| Compound | Symmetry | Case | Theory | Remark | Log10 of the equilibrium pairing constant (the pairs' concentration over the product of the lone atoms', all per host atom, in dilute solution at 100 °C) | Log10 of the equilibrium pairing constant (the pairs' concentration over the product of the lone atoms', all per host atom, in dilute solution at 400 °C) |
|---|---|---|---|---|---|---|
| Cu | Fm-3m | Ta-B pair (Ta on Cu's site and interstitial B), 108-site supercell | PBEsol on rescaled r²SCAN geometries | not checked against measurements; the lone B has another site of nearly the same energy; only an order of magnitude, with no vibrational entropy | 6.5 | 4.0 |